DFT results

We ran PBEsol on the Ta_Sc defect in Ag2ScSb in P4/mmm, no. 123 (1 in 8) (remark: doubtful) and found that its substitution energy is 2.42 eV. When a two-dimensional structure of ordered GeS0.25Se0.75 in Cmc21, no. 36 (1 layer) is calculated with r²SCAN+rVV10 (remark: doubtful: it relaxed to a cell whose proportions differ from the given one's by over 8%), the ionization energy is 5.03 eV.